Computed values

Q: What does OFR2 give for beta-CoAl?
A: The total magnetic moment per atom is 0.00 μB/atom.

Task: estimate the r2SCAN+D4 result for the scandium chromium oxide Sc3CrO6 (R-3) (remark: in its own antiferromagnetic order).
Answer: total magnetic moment per atom 0.00 μB/atom

Q: What does HSE06+D3 give for CoP (Pnma)?
A: The total magnetic moment per atom is 0.16 μB/atom.

Task: estimate the rVV10 result for the chromium boride Cr5B3 (I4/mcm).
Answer: total magnetic moment per atom 0.00 μB/atom